When one O atom on free-standing graphene with a C6-ring vacancy (in its as-landed position) is calculated with rev-vdW-DF2 on r2SCAN+rVV10 geometries, the largest opposing on-site moment, absolute value inside the PAW augmentation sphere is 0.51 μ_B and the magnitude of the largest atomic moment in its PAW sphere is 0.51 μ_B. We ran binary-encounter-Bethe (BEB) theory on G0W0 levels//ωB97X-D3(BJ) on gaseous P(CF3)2 (name: bis(trifluoromethyl)phosphorus) (remark: not checked against measurements) and found that its electron-impact ionisation rate coefficient for Maxwellian electrons at kT = 2 eV is 8.1e-17 m³/s, its electron-impact ionisation rate coefficient for Maxwellian electrons at kT = 3 eV is 9.1e-16 m³/s, its electron-impact ionisation rate coefficient for Maxwellian electrons at kT = 5 eV is 8.1e-15 m³/s and its electron-impact ionisation rate coefficient for Maxwellian electrons at kT = 10 eV is 5.7e-14 m³/s. We ran r2SCAN with a full core hole on an O atom (neighbours Zn at 1.92 Å (which has 4 O), Zn at 1.95 Å (4 O), In at 2.23 Å (6 O), Zn at 2.37 Å (5 O)) in amorphous In-Ga-Zn oxide (In:Ga:Zn = 2:1:3) (defect-free, quenched sample 7, 1 eV broadening, energy scale calibrated to ZnO's measured peak) (remark: not checked against measurements; a learned potential made the glass) and found that its O K-edge XAS peak cross-section (1st of 2 peaks) is 1.13 Mb and its O K-edge XAS intensity at the top of peak 2 of 2 (as a cross section) is 0.70 Mb. We ran RPBE on r2SCAN geometries on an added Pt atom in a-ZrB2 (largest-void insertion with ionic relaxation, mean of the per-site values) (remark: the same calculation in r2SCAN missed its lab check; a learned potential made the glass; single hops understate the barrier to diffusion) and found that its Em of the easiest single hop is 2.13 eV and its solution energy at the saddle point of the lowest-barrier hop, relative to bulk Pt is 1.34 eV. We ran r2SCAN+rVV10 on a short-circuited Ru(0001)/wurtzite AlN(0001)/Ru(0001) capacitor (16 cation planes, hcp Ru clamped to the film's in-plane lattice parameter, abrupt single-domain supercell) (remark: the same calculation in HSE06 missed its lab check; sensitive to the k-mesh) and found that its electron Schottky barrier height with polarization pointing away from the interface is 3.06 eV, its electron Schottky barrier height with polarization pointing toward the interface is 3.18 eV, its p-type Schottky barrier with polarisation pointing away from the interface is 1.87 eV and its Schottky barrier for holes ΦBp (P toward the contact) is 1.75 eV. We ran r2SCAN on an In atom (with a share of the trapped electrons; neighbours O at 2.05, 2.14, 2.34 and 2.41 Å; nearest metal Ga at 2.78 Å; 1.84 Å from the defect) at an O vacancy (charge 0; the missing O was bonded to 3 In and 1 Ga; nearest metals Ga at 1.6 Å, In at 1.8 Å, In at 2.6 Å, In at 2.7 Å and Ga at 3.2 Å) in amorphous In-Ga-Zn oxide (In:Ga:Zn = 1:4:1) (remark: not checked against measurements; a learned potential made the glass; with the core hole its sign may differ) and found that its initial-state indium 1s core-electron binding energy minus its mean value in the film without defects is 0.59 eV and its initial-state contribution to the In 1s binding energy shift, referenced to the same atom with no defect present is 0.17 eV. We ran HSE06 on Fe_i (within the layer) in free-standing single-layer InSe (remark: its charges may be different centres) and found that its charge state with the lowest formation energy at midgap EF is 1 e, its highest thermodynamically stable charge state is 1 e and its lower end of the range of stable charges is 0.00 e. When an O atom (neighbours Zn at 1.86 Å (which has 4 O), Zn at 1.99 Å (4 O), Zn at 2.01 Å (4 O), Zn at 2.18 Å (5 O)) in a-InGaZnO (In:Ga:Zn = 1:1:2) (pristine structure from quench run 6, 1 eV line broadening, absolute energy scale set by the measured peak of ZnO) is calculated with r2SCAN with half a core hole (remark: such values missed their lab check; a learned potential made the glass), the photon energy at which the O K-edge absorption cross section first reaches 0.25 Mb is 531.81 eV, the O K-edge XAS intensity-weighted average energy (IWAE, 528–548 eV) is 538.94 eV, the position of the 1st of 3 absorption peaks at the O K edge is 534.5 eV, the E_peak (O K-edge XAS, 2nd of 3 peaks) is 540.0 eV and the energy of the 3rd of 3 absorption maxima at the oxygen K edge is 545.8 eV. We ran r2SCAN on HSE06 geometries on a complex of arsenic replacing silicon and vanadium replacing silicon in 4H-SiC (4H polytype, charge 0, spin 1, on the hexagonal site of Si and the quasi-cubic site of Si, about Cs symmetry, nucleus: C with 2 Si at 1.86 Å, 1 As at 1.89 Å and 1 V at 2.07 Å, 2.07 Å from the atom with the most spin) and found that its Voronoi atomic spin population ρ is 0.012 electrons. When a Zn atom (bonded to 5 O; to 4 O without the defect; 2.53 Å from the defect) at interstitial H (charge +1; as a hydroxyl; nearest metals Ga at 2.2 Å, Ga at 2.4 Å, Zn at 2.5 Å, Zn at 2.7 Å and Zn at 2.9 Å) in amorphous gallium zinc oxide with an atomic Ga:Zn ratio of 1:2 is calculated with LAK on r2SCAN geometries (remark: such values missed their lab check; a learned potential made the glass), the ⁶⁷Zn quadrupole coupling C_Q (eQV_zz/h) is -20.3 MHz. We ran ωB97M-V//ωB97X-D3(BJ) on the gas-phase insertion WH2Cp2 + GeH2 → WH(GeH3)Cp2 and found that its κ_Eckart (highest TS, 100 °C) is 1, its κ_Eckart (highest TS, 200 °C) is 1, its κ_Eckart (highest TS, 300 °C) is 1 and its κ_Eckart (highest TS, 400 °C) is 1. When N substituting for the Ge atom at a dangling-bond site (three Ge back bonds) near the SiO2/Ge(001) interface (distance from interface 2 into the Ge: 1.0 Å) is calculated with HSE06 (remark: one site in one model; shallow levels aren't counted), the charge state stable for all Fermi levels in the Ge band gap is 0.00 e. We ran rev-vdW-DF2 on CHC(CF3)O(a) → CC(CF3)O(a) + H(a) on the Rh(100) facet (remark: not checked against measurements) and found that its reaction energy for separately adsorbed reactants and products is 0.24 eV. We ran RPBE//rev-vdW-DF2 on c-[C(CHO)CHCHCHCH]* + O* → c-[C(CO)CHCHCHCH]* + OH* on Pt(111) (remark: not checked against measurements) and found that its reaction energy for separately adsorbed reactants and products is -0.73 eV. When an ordered monolayer of the phosphonic acid C7H9O3P (R-PO(OH)2 → RPO3H* + ½ H2, R = benzyl) on bare TiN(100) (3.74 molecules per nm², 1 per cell) is calculated with rev-vdW-DF2, the mean number of surface anchoring bonds is 2 per molecule and the mean bond length between adsorbate O and surface Ti is 2.08 Å. When CH3OH* → CH2OH* + H*, Ru(10-15), 1.2 chd nm⁻² precoverage (1.69 nm² cell, chd: 1,3-cyclohexadiene) is calculated with r2SCAN+rVV10//rev-vdW-DF2 (remark: the same calculation in rev-vdW-DF2 missed its lab check on clean surfaces' barriers), the reaction barrier measured from the adsorbed reactant is 0.45 eV and the reverse Ea relative to isolated adsorbed products is 0.82 eV. We ran r2SCAN+rVV10 on an In atom (bonded to 3 Cl, and to 3 Cu of the surface) of intact adsorbed InCl3 on clean Cu(111) (surface concentration Γ = 1.14 nm⁻²) (remark: at best metastable, as a reacted form is lower) and found that its internuclear distance of the indium-chlorine bond is 2.50 Å, its shortest In(adsorbate)–Cu(surface) bond length is 2.63 Å, its largest In(adsorbate)–Cu(surface) bond distance is 2.64 Å and its vertical position with respect to the top non-H surface atom prior to adsorption is 2.1 Å. We ran r2SCAN+rVV10 on the band of the torsion of CH3 bonded to Si (mixed with the skeletal bend at OH bonded to two Al; 3 modes per cell) at the reacting site before the step O-SiMe3* + ZnEt2 → O-ZnEt* + SiMe3Et (earlier: SiMe3(NMe2) binds at O-H and loses NMe2 as HNMe2) on hydroxylated α-Al2O3(0001), with 15.3 bridging OH per nm² (1.4 nm² cell) (remark: less sure, as it couples to atoms that were held) and found that its share of the assigned vibration in the band is 52 %. We ran LAK on r2SCAN geometries on an O atom (bonded to 3 In and 1 Zn at 2.06 to 2.22 Å) in amorphous indium zinc oxide with an atomic In:Zn ratio of 1:5 (no defects, quench #4) (remark: such values missed their lab check; a learned potential made the glass; the sign means little, as η is near 1) and found that its ¹⁷O C_Q is 2.52 MHz. We ran r2SCAN on an O atom (of a hydroxyl; neighbours Ga at 2.09 Å (which has 5 O), In at 2.23 Å (5 O), In at 2.35 Å (6 O); H at 1.007 Å; 1.01 Å from the defect) at interstitial H (charge +1; as a hydroxyl; nearest metals Ga at 2.3 Å, In at 2.4 Å, In at 2.6 Å, Ga at 2.7 Å and In at 2.9 Å) in amorphous indium gallium oxide with an atomic In:Ga ratio of 1:2 (remark: not checked against measurements; a learned potential made the glass; without the cell's charged background, about 0.2 eV higher per unit of positive charge; with the core hole its sign may differ) and found that its initial-state oxygen 1s core-electron binding energy minus its mean value in the film without defects is 0.25 eV and its initial-state contribution to the O 1s binding energy shift, referenced to the same atom with no defect present is 0.97 eV. When a surface Ta atom (bonded to 10 Ta, and to In of the adsorbate; level with the adsorbate-free surface's top heavy atom; one of 3 alike) beside reacted InMe3 (split into CH3In (on Ta) and 2 × CH3 (on Ta)) on clean Ta(110) (surface concentration Γ = 0.81 nm⁻²) is calculated with PBEsol ΔSCF on r2SCAN+rVV10 geometries (remark: its lab check passed, but had no case like this; other products may be lower), the Ta 4f7/2 BE (vs. EF, one-point calibration to experiment) is 21.85 eV and the binding energy offset of the tantalum 4f7/2 photoemission peak from the substrate's own peak is 0.28 eV. We ran ωB97M-V//ωB97X-D3(BJ) on the gas-phase reaction Ni(dmap)2 + CH3 → Ni(CH3N(CH3)CHCH(CH3)O)(dmap) + CH4 (dmap: 1-dimethylamino-2-propoxide) and found that its κ_Eckart (highest TS, 100 °C) is 11, its κ_Eckart (highest TS, 200 °C) is 3.9, its κ_Eckart (highest TS, 300 °C) is 2.5 and its κ_Eckart (highest TS, 400 °C) is 1.9. When the band of the Mo-Cl stretch of Cl bonded to Mo (one mode per cell) at the reacting site after the step MoCl5 → MoCl4* + Cl* on adsorbate-free (-111) face of monoclinic-phase HfO2 (supercell cross-section 1.3 nm²) is calculated with rev-vdW-DF2 (remark: such values missed their lab check in r2SCAN+rVV10; the product may have lower forms), the ω_harm is 411 cm⁻¹. When the step SiH3Cl* → SiH2Cl* + H* on Si-precovered CsCl-type RuSi(110) (Ru/Si termination, 14.4 Si nm⁻²) (cell cross-section 0.97 nm^2) is calculated with rev-vdW-DF2 (remark: this method missed its lab check on clean surfaces' barriers), the reaction barrier measured from the adsorbed reactant is 0.74 eV and the Ea,app (from the gas-phase reactant) is 0.42 eV. When monoclinic HfO2 (P21/c) with Mg on 3.12% of its metal sites, 1.56% of its O sites vacant as charge compensation and an extra 1.56% vacant without it (no applied stress, one SQS realization with cell contents Hf31MgO62) is calculated with r2SCAN (remark: not checked against measurements), the direction-averaged clamped-strain static permittivity is 17.4, the one third of the trace of the optical dielectric tensor is 4.63, the lowest principal low-frequency permittivity at constant strain, electronic plus ionic is 14.6, the middle principal static relative permittivity at fixed strain is 18.1 and the largest principal low-frequency dielectric constant, clamped (fixed strain) is 19.6. We ran LAK on r2SCAN geometries on an O atom (bonded to 2 In and 1 Ga at 1.82 to 2.23 Å) in amorphous indium gallium oxide with an atomic In:Ga ratio of 3:1 (no defects, quench #8) (remark: such values missed their lab check; a learned potential made the glass) and found that its ¹⁷O C_Q is 4.92 MHz. We ran transition-state theory on RPBE//r2SCAN+rVV10 on the reaction H2O(g) + Cl* → OH* + HCl(g) (exchange with a surface group; the molecule's H atom bonds to the surface group's Cl atom, and the rest of the molecule stays on the surface) at a surface Al atom on otherwise bare AlN(10-10) (H on an adjacent N, 1.23 nm² surface cell) (remark: not checked against measurements; a barrierless path may exist; the products lie above the transition state; the saddle may be that of another motion) and found that its common logarithm of the barrier-crossing frequency per free site, in s⁻¹, from the gas at 1 Torr and 1100 °C is 1.0, its common logarithm of the barrier-crossing frequency per free site, in s⁻¹, from the gas at 1 Torr and 1350 °C is 1.4 and its common logarithm of the barrier-crossing frequency per free site, in s⁻¹, from the gas at 1 Torr and 1600 °C is 1.7. We ran BEEF-vdW on rev-vdW-DF2 geometries on an ordered monolayer of the phosphonic acid C10H6F17O3P (R-PO(OH)2 → RPO3H* + H*, R = 1H,1H,2H,2H-perfluorodecyl, H* on a surface anion) on clean rutile TiO2 (110) surface (1-molecule cell, 2.61 molecules/nm²) (remark: not checked against measurements; sensitive to the slab's thickness) and found that its monolayer formation energy per molecule from the uncoated substrate and the vapor (negative values favorable) is -2.68 eV. When a surface Zn atom (bonded to 3 O, and to O of the adsorbate; 0.1 Å above the adsorbate-free surface's top heavy atom) beside intact adsorbed HCOOH on bare wurtzite ZnO(10-10) surface (surface concentration Γ = 0.75 nm⁻²) is calculated with PBEsol ΔSCF on r2SCAN+rVV10 geometries (remark: its calibration, in a metal, may not carry over; at best metastable, as a reacted form is lower), the Zn 2p3/2 binding energy (referenced to the vacuum level of the adsorbate-free surface, calibrated to one measured line) is 1026.17 eV. We ran r2SCAN ΔSCF on r2SCAN+rVV10 geometries on a surface Si atom (bonded to O and 2 C, and to O of the adsorbate; 1.7 Å below the adsorbate-free surface's top heavy atom) beside reacted acetylacetone (enol) (turned into C6H11O2 (with CH3 from the slab, on Si)) on amorphous SiO2 (OSiMe3: 2.1 nm⁻², OH: 2.1 nm⁻²) (surface concentration Γ = 0.69 nm⁻²) (remark: its lab check passed, but had no case like this; one small patch, and a learned potential made the glass; the surface is metastable, as it has a lower form; other products may be lower) and found that its Si 2p3/2 binding energy (referenced to the vacuum level of the adsorbate-free surface, calibrated to one measured line) is 106.24 eV, its binding energy offset of the silicon 2p3/2 photoemission peak from the substrate's own peak is -2.14 eV, its initial-state term of ΔEB(Si 2p3/2) relative to the substrate line is -1.82 eV and its final-state contribution to the Si 2p3/2 core-level shift relative to the substrate peak is -0.32 eV. When a single Al adatom at a densely packed step edge of Ag(100) is calculated with transition-state theory on r2SCAN+rVV10 (remark: this method missed its lab check on barriers; the prefactor is assumed, and may be tenfold off), the per-path rate constant for interlayer exchange down the step at 25 °C is 2.5e+08 s⁻¹, the per-path rate constant for interlayer exchange down the step at 100 °C is 1.9e+09 s⁻¹, the per-path rate constant for interlayer exchange down the step at 250 °C is 2e+10 s⁻¹ and the per-path rate constant for interlayer exchange down the step at 400 °C is 7.1e+10 s⁻¹. We ran r2SCAN ΔSCF on r2SCAN+rVV10 geometries on a surface W atom (bonded to 10 W, and to 2 C of the adsorbate; 0.2 Å above the adsorbate-free surface's top heavy atom) beside intact adsorbed HfCp(NMe2)3 on clean W(110) (surface concentration Γ = 0.88 nm⁻²) (remark: its lab check passed, but had no case like this; partly dissociated, with a bond stretched by over 18%) and found that its W 4f7/2 BE (vs. EF, one-point calibration to experiment) is 31.52 eV, its binding energy offset of the tungsten 4f7/2 photoemission peak from the substrate's own peak is 0.13 eV, its initial-state term of ΔEB(W 4f7/2) relative to the substrate line is 0.32 eV and its final-state contribution to the W 4f7/2 core-level shift relative to the substrate peak is -0.19 eV.